Relaxed structures from a DFT study of these cases:
- HfCl4 adsorbed on a full inhibitor layer of FC6H4NH2 (bound by FC6H4NH2 + OH* → C6H5NF* + H2O; 3.3 per nm²) on amorphous HfO2 with 6.7 OH per nm²
- the reaction O-H* + HfCl4 → O-HfCl3* + HCl at a full inhibitor layer of FC6H4NH2 (bound by FC6H4NH2 + OH* → C6H5NF* + H2O; 3.3 per nm²) on amorphous HfO2 with 6.7 OH per nm²
- the reaction [C6H5FN]* + HfCl4 → Cl* + [C6H5FN]HfCl3 at a full inhibitor layer of FC6H4NH2 (bound by FC6H4NH2 + OH* → C6H5NF* + H2O; 3.3 per nm²) on amorphous HfO2 with 6.7 OH per nm²
- the reaction HfCl4 → HfCl3* + Cl* at a full inhibitor layer of FC6H4NH2 (bound by FC6H4NH2 + OH* → C6H5NF* + H2O; 3.3 per nm²) on amorphous HfO2 with 6.7 OH per nm²
- HfCl4 adsorbed on a full inhibitor layer of FC6H4NH2 (bound by FC6H4NH2 + OH* → C6H5NF* + H2O; 3.3 per nm²), less one molecule per cell, on amorphous HfO2 with 6.7 OH per nm²
- the reaction HfCl4 → HfCl3* + Cl* at a full inhibitor layer of FC6H4NH2 (bound by FC6H4NH2 + OH* → C6H5NF* + H2O; 3.3 per nm²), less one molecule per cell, on amorphous HfO2 with 6.7 OH per nm²
- the reaction [C6H5FN]* + HfCl4 → Cl* + [C6H5FN]HfCl3 at a full inhibitor layer of FC6H4NH2 (bound by FC6H4NH2 + OH* → C6H5NF* + H2O; 3.3 per nm²), less one molecule per cell, on amorphous HfO2 with 6.7 OH per nm²
- the reaction O-H* + HfCl4 → O-HfCl3* + HCl at a full inhibitor layer of FC6H4NH2 (bound by FC6H4NH2 + OH* → C6H5NF* + H2O; 3.3 per nm²), less one molecule per cell, on amorphous HfO2 with 6.7 OH per nm²

They can include metastable forms and reference structures, such as a clean host or a free molecule. Learned potentials proposed many of the starting structures, and made any amorphous part.

A slab (C18Cl4F3H26Hf29N3O60), relaxed in r2SCAN+rVV10 with the first 49 atoms held:
143
Lattice="11.0452 0 0 -0.3012 10.8186 0 0 0 30" pbc="T T F"
H 3.936 6.808 6
O 4.147 7.473 6.655
H 0.503 1.544 7.021
H 2.618 3.776 7.005
O 1.034 0.885 7.479
O 1.971 3.436 7.627
H 6.892 8.544 7.691
O 1.544 9.102 7.87
O 9.528 8.735 8.066
Hf 3.057 7.979 8.209
H 4.377 10.627 8.22
O 2.018 6.307 8.3
O 4.565 9.685 8.312
O 6.901 8.257 8.61
Hf -0.088 9.996 8.559
O 10.165 4.413 8.75
Hf 2.333 1.742 8.914
O 4.261 1.958 8.916
Hf 1.026 4.792 8.981
H 6.879 6.044 8.958
O 9.872 0.572 9.287
O 6.962 5.309 9.578
O 7.571 2.533 9.751
Hf 8.725 8.243 9.782
O 1.72 0.124 9.932
Hf 5.617 9.168 10.042
O 1.548 3.061 10.13
Hf 8.717 4.309 10.109
O 3.958 7.954 10.117
Hf 5.618 2.347 10.356
O 9.403 6.454 10.389
O 10.53 9.066 10.431
O 5.564 0.263 10.567
Hf 8.797 1.012 10.78
O 7.66 9.826 10.836
O 0.983 5.385 10.872
O 5.046 4.194 10.951
O 6.887 7.56 10.973
O 9.74 2.813 11.216
Hf 6.206 5.764 11.69
O 1.466 8.172 11.661
Hf 0.733 10.249 11.7
Hf -0.152 6.857 11.828
Hf 0.517 3.438 11.92
O 7.726 4.499 11.956
O 4.279 2.079 12.061
O 6.846 1.814 12.203
Hf 3.387 7.977 12.179
O 5.192 9.052 12.168
O 9.984 0.191 12.239
O 1.026 1.507 12.438
O 4.177 6.147 12.35
O 10.27 5.041 12.611
O 2.795 10.181 12.573
Hf 5.174 0.334 12.664
Hf 7.372 8.678 12.749
Hf 4.023 3.948 12.836
O 9.402 8.145 12.807
O 2.022 4.105 13.164
O 6.793 6.854 13.438
O 6.734 10.46 13.461
Hf 7.39 3.172 13.591
O 5.775 4.346 13.63
O 0.457 9.949 13.745
O 0.409 6.882 13.886
Hf 10.682 1.08 13.967
O 8.805 1.772 14.289
O -0.042 3.15 14.257
O 3.053 8.11 14.258
O 4.481 0.113 14.57
O 3.731 2.676 14.559
Hf 10.247 5.136 14.591
Hf 10.14 8.617 14.746
Hf 2.327 10 14.711
O 8.256 4.696 14.908
O 7.84 8.707 14.931
O 6.447 1.852 14.956
Hf 1.906 3.426 15.146
Hf 7.799 0.17 15.155
O 3.253 5.212 15.15
O 1.423 1.189 15.278
Hf 7.446 6.618 15.333
O 9.547 10.524 15.339
Hf 1.896 6.847 15.377
O 9.513 6.831 15.526
O 0.82 5.113 15.797
O 0.988 8.629 15.834
Hf 4.704 1.617 16.02
H 1.175 1.045 16.207
O 5.817 6.184 16.344
H 6.513 3.605 16.396
O 3.037 10.761 16.624
O 5.634 3.452 16.76
Hf 4.316 5.064 16.819
H 5.409 9.946 16.752
N 6.035 10.749 16.78
O 3.098 3.109 16.93
O 2.996 6.78 17.163
H 8.308 1.624 17.391
H 2.574 10.703 17.475
Cl 0.34 2.872 17.725
N 7.756 7.202 17.689
H 7.301 8.103 17.831
H 2.832 7.259 17.981
H 9.297 9.349 18.039
C 6.767 10.756 17.981
H 7.163 6.513 18.149
C 8.109 0.864 18.151
C 9.054 7.222 18.265
C 9.753 8.416 18.354
H 9.105 5.092 18.538
C 9.643 6.026 18.652
C 0.002 8.418 18.849
Hf 2.601 2.747 18.881
H 5.657 9.182 18.943
H 0.572 9.33 18.919
Cl 4.762 1.632 18.964
N 3.805 4.745 18.972
C 6.5 9.864 19.03
H 6.311 3.767 19.076
H 3.012 5.34 19.218
C -0.118 6.019 19.17
C 8.873 0.887 19.314
C 0.546 7.223 19.251
Cl 1.843 0.511 19.448
H 9.691 1.585 19.436
H 0.343 5.105 19.512
F 1.835 7.23 19.722
C 6.127 4.567 19.78
C 4.849 5.139 19.862
C 7.25 9.883 20.197
C 8.28 10.801 20.317
H 8.12 4.518 20.612
C 7.142 4.98 20.636
C 4.624 6.138 20.819
Cl 1.781 3.612 20.948
H 3.635 6.564 20.923
H 7.044 9.197 21.009
F 9.012 10.811 21.441
C 6.891 5.987 21.548
C 5.642 6.57 21.658
F 7.883 6.402 22.356
H 5.466 7.336 22.403

A slab (C18Cl4F3H26Hf29N3O60), relaxed in r2SCAN+rVV10 with the first 49 atoms held:
143
Lattice="11.0452 0 0 -0.3012 10.8186 0 0 0 30" pbc="T T F"
H 3.936 6.808 6
O 4.147 7.473 6.655
H 0.503 1.544 7.021
H 2.618 3.776 7.005
O 1.034 0.885 7.479
O 1.971 3.436 7.627
H 6.892 8.544 7.691
O 1.544 9.102 7.87
O 9.528 8.735 8.066
Hf 3.057 7.979 8.209
H 4.377 10.627 8.22
O 2.018 6.307 8.3
O 4.565 9.685 8.312
O 6.901 8.257 8.61
Hf -0.088 9.996 8.559
O 10.165 4.413 8.75
Hf 2.333 1.742 8.914
O 4.261 1.958 8.916
Hf 1.026 4.792 8.981
H 6.879 6.044 8.958
O 9.872 0.572 9.287
O 6.962 5.309 9.578
O 7.571 2.533 9.751
Hf 8.725 8.243 9.782
O 1.72 0.124 9.932
Hf 5.617 9.168 10.042
O 1.548 3.061 10.13
Hf 8.717 4.309 10.109
O 3.958 7.954 10.117
Hf 5.618 2.347 10.356
O 9.403 6.454 10.389
O 10.53 9.066 10.431
O 5.564 0.263 10.567
Hf 8.797 1.012 10.78
O 7.66 9.826 10.836
O 0.983 5.385 10.872
O 5.046 4.194 10.951
O 6.887 7.56 10.973
O 9.74 2.813 11.216
Hf 6.206 5.764 11.69
O 1.466 8.172 11.661
Hf 0.733 10.249 11.7
Hf -0.152 6.857 11.828
Hf 0.517 3.438 11.92
O 7.726 4.499 11.956
O 4.279 2.079 12.061
O 6.846 1.814 12.203
Hf 3.387 7.977 12.179
O 5.192 9.052 12.168
O 9.992 0.196 12.237
O 4.184 6.15 12.342
O 1.035 1.511 12.443
O 10.27 5.042 12.607
O 2.794 10.172 12.563
Hf 5.181 0.336 12.661
Hf 4.033 3.949 12.825
O 9.402 8.138 12.807
Hf 7.369 8.678 12.754
O 2.038 4.124 13.141
O 6.787 6.856 13.463
O 6.736 10.467 13.453
Hf 7.377 3.177 13.599
O 5.773 4.361 13.626
O 0.449 9.953 13.749
O 0.388 6.875 13.901
Hf 10.689 1.085 13.973
O -0.042 3.157 14.244
O 8.806 1.784 14.283
O 3.032 8.085 14.255
O 4.485 0.093 14.557
O 3.75 2.686 14.576
Hf 10.232 5.138 14.589
Hf 10.128 8.611 14.748
Hf 2.32 9.97 14.693
O 8.252 4.702 14.902
O 7.845 8.724 14.904
O 6.424 1.859 14.955
Hf 7.801 0.192 15.147
Hf 1.927 3.434 15.108
O 3.261 5.242 15.166
O 1.41 1.235 15.301
O 9.543 10.529 15.334
Hf 7.441 6.626 15.363
Hf 1.875 6.826 15.392
O 9.497 6.831 15.572
O 0.8 5.072 15.8
O 0.971 8.615 15.835
Hf 4.675 1.563 16.025
H 1.22 1.061 16.251
O 5.883 6.07 16.443
H 6.432 3.567 16.548
O 3.032 10.665 16.569
N 6.404 0.017 16.843
H 8.053 2.113 16.873
O 5.537 3.381 16.851
Hf 4.282 5.041 16.87
O 2.947 3.197 16.956
H 5.546 10.017 17.074
O 2.961 6.772 17.197
H 7.384 8.709 17.345
H 2.485 10.707 17.366
N 7.616 7.745 17.569
H 9.736 9.423 17.561
C 8.082 1.505 17.778
C 7.224 0.403 17.931
H 2.753 7.287 17.98
H 6.808 7.335 18.027
C 9.8 8.609 18.279
Cl 0.996 1.03 18.371
C 8.754 7.707 18.438
H 9.588 2.761 18.693
Cl 4.425 1.35 18.814
C 8.928 1.909 18.803
Cl 0.651 4.441 18.858
Hf 2.493 2.923 18.972
H 0.702 9.205 18.982
N 3.848 4.775 19.058
C -0.118 8.505 19.085
C 6.936 10.54 19.155
H 6.127 3.336 19.295
H 3.118 5.442 19.306
H 6.253 9.712 19.31
C 8.809 6.742 19.436
H 7.978 6.059 19.571
C 8.913 1.203 19.99
C 6.018 4.116 20.036
C 4.889 4.941 20.024
C -0.075 7.518 20.049
C 8.076 0.117 20.184
C 9.918 6.648 20.265
F 1.045 7.395 20.796
F 9.721 1.593 20.988
H 7.859 3.621 21.049
C 6.988 4.264 21.021
C 4.77 5.935 21.001
H 9.979 5.899 21.044
H 3.885 6.565 21.02
H 7.782 10.415 21.133
Cl 2.56 2.717 21.326
C 6.836 5.254 21.973
C 5.742 6.099 21.979
H 5.646 6.858 22.745
F 7.786 5.406 22.915

A slab (C18F3H26Hf28N3O60), relaxed in r2SCAN+rVV10 with the first 49 atoms held:
138
Lattice="11.0452 0 0 -0.3012 10.8186 0 0 0 30" pbc="T T F"
H 3.936 6.808 6
O 4.147 7.473 6.655
H 0.503 1.544 7.021
H 2.618 3.776 7.005
O 1.034 0.885 7.479
O 1.971 3.436 7.627
H 6.892 8.544 7.691
O 1.544 9.102 7.87
O 9.528 8.735 8.066
Hf 3.057 7.979 8.209
H 4.377 10.627 8.22
O 2.018 6.307 8.3
O 4.565 9.685 8.312
O 6.901 8.257 8.61
Hf -0.088 9.996 8.559
O 10.165 4.413 8.75
Hf 2.333 1.742 8.914
O 4.261 1.958 8.916
Hf 1.026 4.792 8.981
H 6.879 6.044 8.958
O 9.872 0.572 9.287
O 6.962 5.309 9.578
O 7.571 2.533 9.751
Hf 8.725 8.243 9.782
O 1.72 0.124 9.932
Hf 5.617 9.168 10.042
O 1.548 3.061 10.13
Hf 8.717 4.309 10.109
O 3.958 7.954 10.117
Hf 5.618 2.347 10.356
O 9.403 6.454 10.389
O 10.53 9.066 10.431
O 5.564 0.263 10.567
Hf 8.797 1.012 10.78
O 7.66 9.826 10.836
O 0.983 5.385 10.872
O 5.046 4.194 10.951
O 6.887 7.56 10.973
O 9.74 2.813 11.216
Hf 6.206 5.764 11.69
O 1.466 8.172 11.661
Hf 0.733 10.249 11.7
Hf -0.152 6.857 11.828
Hf 0.517 3.438 11.92
O 7.726 4.499 11.956
O 4.279 2.079 12.061
O 6.846 1.814 12.203
Hf 3.387 7.977 12.179
O 5.192 9.052 12.168
O 9.982 0.197 12.247
O 4.178 6.156 12.333
O 1.027 1.506 12.448
O 10.269 5.037 12.6
O 2.784 10.169 12.579
Hf 5.167 0.344 12.671
Hf 4.015 3.973 12.79
O 9.4 8.145 12.826
Hf 7.366 8.677 12.764
O 2.022 4.148 13.134
O 6.786 6.853 13.452
O 6.717 10.464 13.469
Hf 7.363 3.181 13.599
O 5.765 4.375 13.593
O 0.447 9.95 13.758
O 0.405 6.855 13.907
Hf 10.679 1.082 13.978
O 8.788 1.768 14.308
O -0.034 3.146 14.269
O 3.037 8.086 14.265
O 3.754 2.693 14.45
O 4.451 0.092 14.583
Hf 10.25 5.126 14.582
Hf 2.317 9.956 14.707
Hf 10.124 8.609 14.769
O 6.394 1.882 14.929
O 8.272 4.68 14.888
O 7.807 8.712 14.95
Hf 1.976 3.466 15.134
Hf 7.765 0.193 15.161
O 3.244 5.226 15.19
O 1.434 1.218 15.299
Hf 7.421 6.577 15.346
O 9.521 10.528 15.348
Hf 1.898 6.794 15.406
O 9.488 6.815 15.536
O 0.981 8.617 15.846
O 0.777 5.057 15.87
Hf 4.595 1.682 15.958
H 1.353 1.017 16.24
O 5.894 5.924 16.382
O 3.034 10.768 16.676
O 3.109 3.083 16.83
H 6.508 3.41 16.79
N 6.37 0.139 16.914
H 8.272 2.012 16.873
O 5.591 3.245 17.03
Hf 4.292 4.933 16.971
H 5.503 10.144 17.142
O 2.934 6.7 17.204
H 2.561 10.675 17.509
N 7.77 7.377 17.71
C 8.135 1.518 17.837
H 7.16 8.18 17.83
C 7.123 0.557 18.022
H 2.899 7.291 17.96
H 7.336 6.612 18.23
C 9.077 7.662 18.206
H 8.858 9.8 18.152
H 9.601 5.585 18.346
C 9.523 8.97 18.354
C 9.942 6.605 18.479
H 9.755 2.635 18.729
C -0.221 9.227 18.777
C 8.97 1.903 18.88
C 0.193 6.846 18.901
H 0.134 10.243 18.902
C 0.606 8.159 19.031
N 4.366 5.308 19.064
H 0.876 6.031 19.102
H 6.555 3.796 19.192
C 6.955 0.029 19.312
H 3.596 5.852 19.436
F 1.904 8.398 19.387
H 5.874 10.112 19.487
C 6.626 4.72 19.754
C 5.508 5.576 19.8
C 8.771 1.351 20.13
C 7.768 0.425 20.363
H 8.634 4.336 20.45
C 7.787 5.011 20.461
C 5.613 6.727 20.609
H 4.757 7.393 20.683
F 9.569 1.73 21.147
C 7.854 6.169 21.214
C 6.773 7.027 21.308
H 7.637 0.02 21.358
F 8.993 6.46 21.88
H 6.844 7.912 21.929

A slab (C18F3H26Hf28N3O60), relaxed in r2SCAN+rVV10 with the first 49 atoms held:
138
Lattice="11.0452 0 0 -0.3012 10.8186 0 0 0 30" pbc="T T F"
H 3.936 6.808 6
O 4.147 7.473 6.655
H 0.503 1.544 7.021
H 2.618 3.776 7.005
O 1.034 0.885 7.479
O 1.971 3.436 7.627
H 6.892 8.544 7.691
O 1.544 9.102 7.87
O 9.528 8.735 8.066
Hf 3.057 7.979 8.209
H 4.377 10.627 8.22
O 2.018 6.307 8.3
O 4.565 9.685 8.312
O 6.901 8.257 8.61
Hf -0.088 9.996 8.559
O 10.165 4.413 8.75
Hf 2.333 1.742 8.914
O 4.261 1.958 8.916
Hf 1.026 4.792 8.981
H 6.879 6.044 8.958
O 9.872 0.572 9.287
O 6.962 5.309 9.578
O 7.571 2.533 9.751
Hf 8.725 8.243 9.782
O 1.72 0.124 9.932
Hf 5.617 9.168 10.042
O 1.548 3.061 10.13
Hf 8.717 4.309 10.109
O 3.958 7.954 10.117
Hf 5.618 2.347 10.356
O 9.403 6.454 10.389
O 10.53 9.066 10.431
O 5.564 0.263 10.567
Hf 8.797 1.012 10.78
O 7.66 9.826 10.836
O 0.983 5.385 10.872
O 5.046 4.194 10.951
O 6.887 7.56 10.973
O 9.74 2.813 11.216
Hf 6.206 5.764 11.69
O 1.466 8.172 11.661
Hf 0.733 10.249 11.7
Hf -0.152 6.857 11.828
Hf 0.517 3.438 11.92
O 7.726 4.499 11.956
O 4.279 2.079 12.061
O 6.846 1.814 12.203
Hf 3.387 7.977 12.179
O 5.192 9.052 12.168
O 9.975 0.182 12.254
O 4.18 6.146 12.348
O 1 1.498 12.367
O 10.279 5.047 12.617
O 2.788 10.205 12.591
Hf 5.152 0.321 12.659
Hf 4.048 3.966 12.819
O 9.402 8.116 12.824
Hf 7.375 8.687 12.752
O 2.049 4.077 13.149
O 6.787 6.858 13.452
O 6.721 10.464 13.463
Hf 7.414 3.172 13.58
O 5.8 4.361 13.615
O 0.436 9.907 13.734
O 0.416 6.851 13.923
Hf 10.753 1.06 13.994
O -0.054 3.145 14.212
O 3.011 8.109 14.247
O 8.829 1.766 14.305
O 4.499 0.059 14.598
O 3.813 2.732 14.566
Hf 10.274 5.135 14.604
Hf 10.144 8.607 14.757
Hf 2.254 10.097 14.762
O 6.449 1.869 14.937
O 8.287 4.694 14.894
O 7.837 8.715 14.921
Hf 7.82 0.196 15.139
O 1.521 1.21 15.097
Hf 1.897 3.311 15.063
O 3.259 5.212 15.195
Hf 7.46 6.605 15.329
Hf 1.932 6.828 15.372
O 9.547 10.506 15.362
O 9.512 6.823 15.58
O 0.815 4.986 15.85
Hf 4.695 1.605 15.94
O 0.986 8.635 15.857
O 5.953 6.025 16.453
O 3.37 0.019 16.717
H 8.128 2.235 16.738
H 6.468 3.489 16.732
O 3.044 3.014 16.917
Hf 4.327 5.034 16.881
N 6.474 0.155 16.957
O 5.552 3.314 16.969
O 3.043 6.809 17.161
H 5.668 10.146 17.265
H 2.687 0.235 17.36
H 7.508 8.635 17.507
N 7.692 7.645 17.627
C 8.247 1.662 17.654
H 2.728 2.861 17.82
H 9.743 9.335 17.83
C 7.399 0.571 17.933
H 2.956 7.361 17.941
H 6.885 7.198 18.05
H 9.888 2.897 18.315
C 8.895 7.423 18.343
C 9.904 8.38 18.323
C 9.241 2.057 18.542
C 0.085 8.114 18.915
H 0.885 8.844 18.892
N 3.914 4.922 18.972
H 8.313 5.459 18.997
C 9.106 6.2 18.978
H 3.073 5.445 19.195
C 7.282 10.723 19.156
H 6.627 9.896 19.415
C 0.273 6.891 19.526
C 10.327 5.928 19.579
C 9.382 1.369 19.73
H 6.032 3.476 19.675
C 3.9 3.731 19.689
H 1.759 3.664 19.933
C 5.088 3.035 19.97
C 8.565 0.298 20.052
C 2.692 3.136 20.11
H 10.509 4.99 20.09
F 1.476 6.627 20.093
C 5.073 1.81 20.616
F 10.338 1.757 20.604
H 5.993 1.29 20.844
C 2.665 1.902 20.754
C 3.861 1.254 20.99
H 8.4 10.603 20.995
H 1.731 1.456 21.072
F 3.858 0.049 21.609

A slab (C18F3H26Hf28N3O60), relaxed in r2SCAN+rVV10 with the first 49 atoms held:
138
Lattice="11.0452 0 0 -0.3012 10.8186 0 0 0 30" pbc="T T F"
H 3.936 6.808 6
O 4.147 7.473 6.655
H 0.503 1.544 7.021
H 2.618 3.776 7.005
O 1.034 0.885 7.479
O 1.971 3.436 7.627
H 6.892 8.544 7.691
O 1.544 9.102 7.87
O 9.528 8.735 8.066
Hf 3.057 7.979 8.209
H 4.377 10.627 8.22
O 2.018 6.307 8.3
O 4.565 9.685 8.312
O 6.901 8.257 8.61
Hf -0.088 9.996 8.559
O 10.165 4.413 8.75
Hf 2.333 1.742 8.914
O 4.261 1.958 8.916
Hf 1.026 4.792 8.981
H 6.879 6.044 8.958
O 9.872 0.572 9.287
O 6.962 5.309 9.578
O 7.571 2.533 9.751
Hf 8.725 8.243 9.782
O 1.72 0.124 9.932
Hf 5.617 9.168 10.042
O 1.548 3.061 10.13
Hf 8.717 4.309 10.109
O 3.958 7.954 10.117
Hf 5.618 2.347 10.356
O 9.403 6.454 10.389
O 10.53 9.066 10.431
O 5.564 0.263 10.567
Hf 8.797 1.012 10.78
O 7.66 9.826 10.836
O 0.983 5.385 10.872
O 5.046 4.194 10.951
O 6.887 7.56 10.973
O 9.74 2.813 11.216
Hf 6.206 5.764 11.69
O 1.466 8.172 11.661
Hf 0.733 10.249 11.7
Hf -0.152 6.857 11.828
Hf 0.517 3.438 11.92
O 7.726 4.499 11.956
O 4.279 2.079 12.061
O 6.846 1.814 12.203
Hf 3.387 7.977 12.179
O 5.192 9.052 12.168
O 9.968 0.187 12.258
O 1.001 1.496 12.367
O 4.181 6.145 12.351
O 10.27 5.043 12.602
O 2.785 10.203 12.587
Hf 5.156 0.32 12.655
Hf 4.048 3.968 12.821
O 9.404 8.123 12.829
Hf 7.382 8.681 12.752
O 2.049 4.079 13.151
O 6.798 6.853 13.448
O 6.725 10.459 13.464
Hf 7.415 3.17 13.586
O 5.799 4.351 13.619
O 0.434 9.914 13.734
O 0.421 6.839 13.905
Hf 10.748 1.064 13.996
O -0.056 3.146 14.198
O 3.016 8.112 14.246
O 8.825 1.767 14.335
O 4.495 0.058 14.589
O 3.805 2.733 14.58
Hf 10.27 5.131 14.587
Hf 10.151 8.615 14.772
Hf 2.252 10.087 14.752
O 6.447 1.864 14.948
O 8.287 4.696 14.891
O 7.828 8.706 14.942
Hf 7.812 0.178 15.144
O 1.514 1.22 15.109
Hf 1.892 3.318 15.066
O 3.261 5.207 15.198
Hf 7.474 6.613 15.329
Hf 1.931 6.811 15.353
O 9.542 10.507 15.359
O 9.524 6.819 15.554
O 0.803 4.978 15.845
O 0.983 8.625 15.842
Hf 4.691 1.597 15.932
O 5.936 6.053 16.417
O 3.36 0.008 16.709
H 6.462 3.431 16.745
N 6.411 0.093 16.906
H 8.281 1.993 16.943
Hf 4.353 5.064 16.898
O 3.02 3.08 16.965
O 5.54 3.291 16.987
O 2.987 6.78 17.149
H 5.555 10.082 17.108
H 2.66 0.178 17.346
N 7.837 7.408 17.737
H 2.655 2.924 17.841
H 7.248 8.229 17.848
C 8.133 1.482 17.896
H 2.94 7.388 17.891
C 7.141 0.494 18.036
H 7.376 6.652 18.243
C 9.144 7.653 18.246
H 8.989 9.798 18.198
H 9.612 5.562 18.358
C 9.625 8.947 18.408
C 9.98 6.57 18.512
H 9.715 2.602 18.846
C -0.115 9.165 18.839
C 0.234 6.774 18.942
C 8.941 1.853 18.964
N 4.264 5.274 19.021
H 0.269 10.169 18.965
H 0.898 5.941 19.136
C 0.681 8.073 19.092
H 6.477 3.794 19.168
C 6.663 10.74 19.305
H 3.491 5.83 19.368
H 5.898 9.981 19.443
F 1.98 8.271 19.468
C 6.523 4.71 19.745
C 5.391 5.548 19.786
C 8.739 1.254 20.193
C 7.755 0.299 20.381
H 8.529 4.352 20.459
C 7.671 5.014 20.468
C 5.464 6.69 20.608
H 4.597 7.341 20.679
F 9.518 1.613 21.232
C 7.707 6.163 21.237
C 6.61 7.001 21.326
H 7.323 10.671 21.358
F 8.83 6.466 21.924
H 6.658 7.878 21.96

A slab (C18Cl4F3H26Hf29N3O60), relaxed in r2SCAN+rVV10 with the first 49 atoms held:
143
Lattice="11.0452 0 0 -0.3012 10.8186 0 0 0 30" pbc="T T F"
H 3.936 6.808 6
O 4.147 7.473 6.655
H 0.503 1.544 7.021
H 2.618 3.776 7.005
O 1.034 0.885 7.479
O 1.971 3.436 7.627
H 6.892 8.544 7.691
O 1.544 9.102 7.87
O 9.528 8.735 8.066
Hf 3.057 7.979 8.209
H 4.377 10.627 8.22
O 2.018 6.307 8.3
O 4.565 9.685 8.312
O 6.901 8.257 8.61
Hf -0.088 9.996 8.559
O 10.165 4.413 8.75
Hf 2.333 1.742 8.914
O 4.261 1.958 8.916
Hf 1.026 4.792 8.981
H 6.879 6.044 8.958
O 9.872 0.572 9.287
O 6.962 5.309 9.578
O 7.571 2.533 9.751
Hf 8.725 8.243 9.782
O 1.72 0.124 9.932
Hf 5.617 9.168 10.042
O 1.548 3.061 10.13
Hf 8.717 4.309 10.109
O 3.958 7.954 10.117
Hf 5.618 2.347 10.356
O 9.403 6.454 10.389
O 10.53 9.066 10.431
O 5.564 0.263 10.567
Hf 8.797 1.012 10.78
O 7.66 9.826 10.836
O 0.983 5.385 10.872
O 5.046 4.194 10.951
O 6.887 7.56 10.973
O 9.74 2.813 11.216
Hf 6.206 5.764 11.69
O 1.466 8.172 11.661
Hf 0.733 10.249 11.7
Hf -0.152 6.857 11.828
Hf 0.517 3.438 11.92
O 7.726 4.499 11.956
O 4.279 2.079 12.061
O 6.846 1.814 12.203
Hf 3.387 7.977 12.179
O 5.192 9.052 12.168
O 9.956 0.184 12.261
O 0.983 1.492 12.346
O 4.182 6.143 12.346
Hf 5.15 0.318 12.647
O 10.279 5.044 12.616
O 2.79 10.21 12.572
Hf 4.042 3.966 12.835
O 9.398 8.119 12.829
Hf 7.379 8.679 12.754
O 2.045 4.041 13.172
O 6.801 6.85 13.451
O 6.717 10.452 13.481
Hf 7.422 3.174 13.583
O 5.8 4.348 13.631
O 0.427 9.901 13.726
O 0.425 6.857 13.895
Hf 10.747 1.063 13.987
O -0.057 3.14 14.224
O 3.032 8.125 14.231
O 8.825 1.775 14.318
O 4.497 0.096 14.578
O 3.819 2.737 14.607
Hf 10.293 5.124 14.6
Hf 2.254 10.11 14.737
Hf 10.142 8.616 14.77
O 8.296 4.698 14.891
O 1.563 1.194 15.029
O 6.468 1.877 14.985
O 7.848 8.69 14.953
Hf 7.819 0.196 15.143
Hf 1.888 3.278 15.107
O 3.313 5.26 15.111
Hf 7.495 6.603 15.328
Hf 1.924 6.849 15.332
O 9.544 10.521 15.343
O 9.546 6.814 15.562
O 0.865 5.034 15.812
O 0.999 8.628 15.839
Hf 4.716 1.588 15.958
O 5.932 6.111 16.429
H 6.473 3.484 16.699
O 3.07 10.771 16.665
Hf 4.335 5.076 16.763
N 6.395 0.02 16.869
H 5.533 9.989 16.904
O 3.015 3.199 16.977
O 5.552 3.352 16.954
O 3.053 6.808 17.141
H 8.154 1.944 17.413
H 2.503 10.782 17.442
Cl 0.329 2.413 17.719
H 8.675 9.704 17.67
N 7.901 7.196 17.803
H 3.052 7.513 17.794
H 7.152 7.86 17.98
C 6.989 0.257 18.121
C 9.43 9.051 18.08
H -0.16 10.625 18.234
C 7.915 1.302 18.262
H 7.636 6.339 18.282
C 9.147 7.702 18.262
C 10.665 9.581 18.419
Hf 2.431 3.024 18.845
C 10.114 6.864 18.809
N 3.751 4.82 18.97
H 9.92 5.807 18.958
C 0.549 8.722 18.954
H 3.04 5.532 19.125
C 0.306 7.384 19.171
H 5.699 9.469 19.158
C 6.425 10.275 19.241
F 1.8 9.216 19.268
Cl 4.096 1.435 19.394
H 6.068 3.47 19.352
C 8.554 1.541 19.473
H 9.291 2.327 19.57
H 1.053 6.747 19.623
C 4.856 5.198 19.784
C 6.02 4.423 19.86
Cl 1.139 4.305 20.448
C 4.812 6.413 20.479
H 3.902 7.007 20.458
C 7.053 10.508 20.455
H 1.406 10.807 20.458
C 8.257 0.734 20.554
C 7.117 4.871 20.588
H 8.016 4.271 20.667
Cl 1.143 1.088 20.83
C 7.047 6.089 21.243
C 5.901 6.864 21.211
H 6.855 9.894 21.323
F 8.864 0.966 21.734
H 5.859 7.79 21.769
F 8.109 6.522 21.943
